- hydroxylated (010) surface of β-Ga2O3 with terminal and bridging OH densities of 5.8 and 5.8 nm⁻², respectively, reaction O-H* + In(acac)3 → O-In(acac)2* + Hacac (first ligand exchange), 1.37 nm² cell: RPBE//r2SCAN+rVV10 (remark: r2SCAN+rVV10 missed its lab check on barriers; the saddle may be that of another motion) overall barrier (largest rise from any state to a later one, desorption included) 2.09 eV
- OH-covered a-HfO2 with 6.7 OH nm⁻², reaction O-H* + MoO2Cl2 → O-MoO2Cl* + HCl (first ligand exchange), 1.19 nm² cell: r2SCAN+rVV10 (remark: this method missed its lab check on barriers; one patch of a glass that a learned potential made; other bonds change too; the path ends above the lowest product, and the step's own rise may be far lower; the saddle may be that of another motion) overall barrier (largest rise from any state to a later one, desorption included) 1.41 eV
- outward diffusion of O at the TiN(100) surface, 1.4 O atoms/nm², from its most stable site 2.15 to 4.3 Å deep to that up to 2.15 Å deep: r2SCAN+rVV10 on rescaled rev-vdW-DF2 geometries (remark: not checked against measurements) overall barrier (without zero-point energy) 2.15 eV
- outward hopping of atomic F at the W(100) facet, 1.2 F atoms/nm², from its most stable site 2.15 to 4.3 Å deep to that up to 2.15 Å deep: rev-vdW-DF2 (remark: not checked against measurements) overall barrier (without zero-point energy) 0.08 eV, zero-point correction to the barrier -0.02 eV, rate prefactor (300 °C) 7.5e+12 s⁻¹
- InF3(01-12), ligand transfer F* + Al(C2H5)3 → C2H5* + AlF(C2H5)2, which hands C2H5 to a top In atom (originally bonded to 6 F), 1.17 nm² cell: RPBE//r2SCAN+rVV10 (remark: r2SCAN+rVV10 missed its lab check on barriers; a lower path may exist; a more strongly bound state lies off this path; the saddle may be that of another motion) overall barrier (largest rise from any state to a later one, desorption included) 0.40 eV
- Si(110), with one H on each top Si atom, etch step (*Si)(*SiH)2SiH + F(g) → (*Si)(*SiH)2Si• + HF(g) (F• taking H), 1.25 nm² cell: HSE06-D3(BJ)//r2SCAN+rVV10 with a ωB97M-V cluster correction (remark: r2SCAN+rVV10 missed its lab check on barriers; a lower path may exist; no saddle was found; semilocal DFT tends to lower or remove radicals' barriers) overall barrier (largest rise from any state to a later one, desorption included) 0.12 eV
- (101)-oriented alpha-cristobalite SiO2 with a silanol number of 4.9 OH/nm2 (all single silanols), reaction O-SiH3* + OH → O-SiH2* + H2O (hydrogen abstraction by a radical; following O-H* + SiH3(NiPr2) → O-SiH3* + HNiPr2; the grafted Si is bonded to one O of the surface), 1.63 nm² cell: HSE06-D3(BJ)//r2SCAN+rVV10 with a ωB97M-V cluster correction (remark: not checked against measurements; no saddle was found) overall barrier (largest rise from any state to a later one, desorption included) 0.59 eV
- hydroxylated α-Al2O3(0001), with 15.3 bridging OH per nm², reaction O-H* + Al2Cl6 → O-Al2Cl5* + HCl (first ligand exchange), 1.37 nm² cell: RPBE//r2SCAN+rVV10 (remark: r2SCAN+rVV10 missed its lab check on barriers; a barrierless path may exist; a higher saddle may lie on the way; other bonds change too; the path ends above the lowest product, and the step's own rise may be far lower) overall barrier (largest rise from any state to a later one, desorption included) 1.06 eV
- Ge(111), with one H on each top Ge atom, etch step (*Ge)3GeH + Br(g) → (*Ge)3Ge• + HBr(g) (Br• taking H), 1.25 nm² cell: HSE06-D3(BJ)//r2SCAN+rVV10 with a ωB97M-V cluster correction (remark: r2SCAN+rVV10 missed its lab check on barriers; no saddle was found; semilocal DFT tends to lower or remove radicals' barriers) overall barrier (largest rise from any state to a later one, desorption included) 0.15 eV
- N diffusion toward the bulk at the Mo(111) surface, the most weakly bound atom of an adsorbed layer of 5.8 N atoms/nm² (3 per cell), with the others left on the surface, from its most stable site up to 2.15 Å deep to that 2.15 to 4.3 Å deep: rev-vdW-DF2 (remark: not checked against measurements) overall barrier (without zero-point energy) 1.56 eV, zero-point correction to the barrier -0.02 eV, rate prefactor (300 °C) 7.6e+12 s⁻¹
- LaF3(0001) slab, ligand transfer F* + BCl3 → Cl* + BFCl2, which hands Cl to a top La atom (originally bonded to 9 F; already with 2 Cl in place of as many F), 1.33 nm² cell: r2SCAN+rVV10 (remark: this method missed its lab check on barriers; a more strongly bound state lies off this path; other bonds change too; the saddle may be that of another motion) overall barrier (largest rise from any state to a later one, desorption included) 0.51 eV
- outward diffusion of H at the Si-terminated C49-TiSi2(021) surface, axes a < c < b, the most weakly bound atom of an adsorbed layer of 9.8 H atoms/nm² (8 per cell), with the others left on the surface, from its most stable site 2.37 to 4.73 Å deep to that up to 2.37 Å deep: r2SCAN+rVV10 on rescaled rev-vdW-DF2 geometries (remark: not checked against measurements; the real surface would probably be partly covered by its own adatoms; metastable, as a structure with another adatom moved lies lower; a lower minimum on the inner side makes the barrier from there higher; the saddle leads to a state with another adatom moved) overall barrier (without zero-point energy) 0.01 eV
- H diffusion toward the bulk at the Ru(10-10) surface, the most weakly bound atom of an adsorbed layer of 14.4 H atoms/nm² (10 per cell), with the others left on the surface, from its most stable site up to 2.15 Å deep to that 2.15 to 4.3 Å deep: RPBE on rescaled rev-vdW-DF2 geometries (remark: not checked against measurements) overall barrier (without zero-point energy) 0.66 eV
- GaF3(01-12) carrying one additional GaF3 formula unit, ligand transfer F* + SiCl4 → Cl* + SiFCl3, which hands Cl to the added Ga atom (originally bonded to 6 F), 2.01 nm² cell: r2SCAN+rVV10 (remark: this method missed its lab check on barriers; includes a rearrangement after desorption; the barrier may be largely the molecule's release from another site) overall barrier (largest rise from any state to a later one, desorption included) 0.76 eV
- ZnF2(110) carrying one additional ZnF2 formula unit, ligand transfer F* + Al(CH3)3 → CH3* + AlF(CH3)2, which hands CH3 to the added Zn atom (originally bonded to 5 F), 1.65 nm² cell: RPBE//r2SCAN+rVV10 (remark: r2SCAN+rVV10 missed its lab check on barriers; a surface atom is also pulled from its site; no saddle was found; the barrier from the intact adsorbed state is unknown) overall barrier (largest rise from any state to a later one, desorption included) 0.57 eV
- inward diffusion of H at the stepped Rh(211) surface, 1.4 H atoms/nm², from its most stable site on the surface to that up to 2.15 Å deep: BEEF-vdW on rescaled rev-vdW-DF2 geometries (remark: the same calculation in rev-vdW-DF2 missed its lab check) overall barrier (without zero-point energy) 0.81 eV
- hydroxylated wurtzite ZnO(0001), with 5.6 bridging OH per nm², reaction OH* + AcOH → OAc* + H2O (surface group's replacement), 1.08 nm² cell: rev-vdW-DF2//r2SCAN+rVV10 (remark: not checked against measurements; no saddle was found; the polar slab has an unscreened field; the product isn't quite the equation's) overall barrier (largest rise from any state to a later one, desorption included) 1.08 eV